First-principles data

r2SCAN meta-GGA gives cubic RuCuAl (F-43m) a theoretical E_gap (HOMO-LUMO) of 0.000 eV.
DFT (PBEsol) predicts that a neutral antimony-on-indium antisite defect (site 5 of 6) in monoclinic In6AlAs2Sb5 (Cm) (supercell of 42 atoms) (remark: doubtful: it relaxed to a cell whose proportions differ from the given one's by over 8%) has a theoretical E_gap (HOMO-LUMO) of 0.000 eV.
vdW-DF2 predicts that a neutral selenium-on-tin antisite defect in rhombohedral TiSn3S6Se2 (R-3m) (supercell of 24 atoms) has a theoretical E_gap (HOMO-LUMO) of 0.085 eV.
r2SCAN meta-GGA predicts that fluorine incorporated on the nitrogen sublattice in rocksaline MgMoN2 (1 out of 16) has a theoretical E_gap (HOMO-LUMO) of 0.000 eV.
r²SCAN+D3(BJ)-ATM+SOC predicts that sulfur incorporated on the bismuth sublattice in tetragonal SrZnBiF (P4/nmm) (1 out of 8) has a theoretical E_gap (HOMO-LUMO) of 0.000 eV.
HSE06 hybrid DFT predicts that Sb substituting for W in WMo2Se2Te4 (P-6m2) (1 in 4) has a theoretical E_gap (HOMO-LUMO) of 0.000 eV.
DFT-LDA gives a neutral indium monovacancy (site 4 of 4) in monoclinic ordered In0.5Ga0.5As0.875Sb0.125 (Pm) (supercell of 32 atoms) a theoretical E_gap (HOMO-LUMO) of 0.000 eV.
DFT (PBEsol) predicts that a neutral lanthanum-on-copper antisite defect in cubic LaCu4In (F-43m) (supercell of 24 atoms) has a theoretical E_gap (HOMO-LUMO) of 0.000 eV.
HSE06 hybrid DFT gives chromium incorporated on the silver sublattice in stannite-type Ag2ZnSnS4 (Cr doping level: 25%) a theoretical E_gap (HOMO-LUMO) of 0.105 eV, a total spin magnetic moment of the cell of 4.998 μB and a highest spin moment of any atom of 4.051 μB.
r2SCAN meta-GGA gives V substituting for W (site 2 of 2) in WMoS3Se (P-6m2) (1 in 6) a theoretical E_gap (HOMO-LUMO) of 0.000 eV.
HSE06 hybrid DFT predicts that a neutral aluminum-on-phosphorus antisite defect (next to 4 Ga) in orthorhombic ordered Ga0.75Al0.25P0.75Sb0.25 (Amm2) (supercell of 32 atoms) has a theoretical E_gap (HOMO-LUMO) of 0.000 eV.
HSE06 hybrid DFT gives phosphorus incorporated on the sulfur sublattice in tetragonal Cs2NbSBr5 (I4mm) (1 out of 4) a theoretical E_gap (HOMO-LUMO) of 1.060 eV, a total spin magnetic moment of the cell of 1 μB and a highest spin moment of any atom of 0.324 μB.
WC gives triclinic ordered In0.5Ga0.5As0.375Sb0.625 (P1) a theoretical E_gap (HOMO-LUMO) of 0.000 eV.
r²SCAN0 gives germanium incorporated on the oxygen sublattice in rock-salt CaO (Ge doping level: 12.5%) a theoretical E_gap (HOMO-LUMO) of 0.000 eV, a total spin magnetic moment of the cell of 2 μB and a highest spin moment of any atom of 0.770 μB.
HSE06 hybrid DFT predicts that a neutral selenium monovacancy (site 1 of 3) in orthorhombic ordered PbS0.625Se0.375 (Pmm2) (supercell of 32 atoms) has a theoretical E_gap (HOMO-LUMO) of 0.032 eV.
DFT (PBEsol) gives orthorhombic CdHg2Zn3Se6 (Pmm2) a theoretical E_gap (HOMO-LUMO) of 0.144 eV.
HSE06 hybrid DFT predicts that carbon incorporated on the nitrogen sublattice in tetragonal LiCa2NSe (P4/mmm) (1 out of 8) has a theoretical E_gap (HOMO-LUMO) of 0.000 eV, a total spin magnetic moment of the cell of 1 μB and a highest spin moment of any atom of 0.555 μB.
HSE06 hybrid DFT predicts that molybdenum incorporated on the tantalum sublattice in tetragonal TaP (I41md) (1 out of 18) has a theoretical E_gap (HOMO-LUMO) of 0.000 eV.
rVV10 predicts that chlorine incorporated on the selenium sublattice (3-fold site) in laitakarite (Bi4Se3) (1 out of 12) has a theoretical E_gap (HOMO-LUMO) of 0.000 eV.
DFT-LDA predicts that bismuth incorporated on the sulfur sublattice (site 3 of 3) in rhombohedral CdS (R3m) (1 out of 12) (remark: doubtful: the moment doesn't fit the electron count, so bands are partly filled on this k-mesh) has a theoretical E_gap (HOMO-LUMO) of 0.000 eV.
vdW-DF-cx gives a neutral aluminum monovacancy in tetragonal In3Ga2Al2As7 (I-4m2) (supercell of 28 atoms) a theoretical E_gap (HOMO-LUMO) of 0.000 eV.
HISS gives monoclinic ordered In0.2Ga0.8As0.2Sb0.8 (Cm) a theoretical E_gap (HOMO-LUMO) of 0.851 eV.
HSE06 hybrid DFT predicts that indium incorporated on the titanium sublattice in tetragonal Rb2Cu2TiS4 (P42/mcm) (1 out of 4) has a theoretical E_gap (HOMO-LUMO) of 0.000 eV and a highest spin moment of any atom of 0.094 μB.
PBE0 predicts that a neutral mercury-on-manganese antisite defect in rhombohedral HgMnO3 (R-3) (supercell of 40 atoms) has a theoretical E_gap (HOMO-LUMO) of 1.862 eV, a total spin magnetic moment of the cell of 1 μB and a highest spin moment of any atom of 2.748 μB.
TASK predicts that a neutral Te vacancy (next to 3 W) in W3MoS6Te2 (P3m1) (36-atom cell) has a theoretical E_gap (HOMO-LUMO) of 0.000 eV.
DFT (PBEsol) gives silicon incorporated on the arsenic sublattice (site 3 of 5) in orthorhombic In4Ga2PAs5 (Pmm2) (1 out of 10) a theoretical E_gap (HOMO-LUMO) of 0.000 eV.
rSCAN predicts that PbSe (P-3m1) has a theoretical E_gap (HOMO-LUMO) of 0.055 eV.
MS0 predicts that monoclinic ordered Cu2ZnSnSe0.25S3.75 (Cm) has a theoretical E_gap (HOMO-LUMO) of 0.381 eV.
DFT (PBEsol) predicts that a neutral titanium monovacancy in cubic TiMnRhSn (F-43m) (supercell of 32 atoms) (remark: doubtful: the moment doesn't fit the electron count, so bands are partly filled on this k-mesh) has a theoretical E_gap (HOMO-LUMO) of 0.000 eV.
optB86b-vdW predicts that a neutral tellurium monovacancy (site 3 of 4) in rhombohedral ordered Sb2S0.5Se0.5Te2 (R3m) (supercell of 40 atoms) has a theoretical E_gap (HOMO-LUMO) of 0.136 eV.
HSE06 hybrid DFT predicts that a neutral tin-on-sulfur antisite defect (site 3 of 3) in orthorhombic Pb4SnS3Se2 (Imm2) (supercell of 30 atoms) has a theoretical E_gap (HOMO-LUMO) of 0.000 eV.
HISS predicts that phosphorus incorporated on the oxygen sublattice (2-fold site) in wolframite-type InVO4 (P2/c) (P doping level: 12.5%) has a theoretical E_gap (HOMO-LUMO) of 2.012 eV, a total spin magnetic moment of the cell of 1 μB and a highest spin moment of any atom of 0.805 μB.